Si_Ge^0 in Zn2GeSiN4 (Pm, No. 6) (32 atoms per supercell) was studied in OFR2, where its calculated largest gap near EF equals 0.856 eV and its calculated energy of the lowest unoccupied state relative to the highest occupied state equals 0.856 eV. Within GGA-PBEsol, Al_i^0 in ordered Sc0.5Al0.5N (Pmc21, No. 26) (32 atoms per supercell) is found to have a calculated largest gap near EF of 1.286 eV and a calculated energy of the lowest unoccupied state relative to the highest occupied state of 0.000 eV.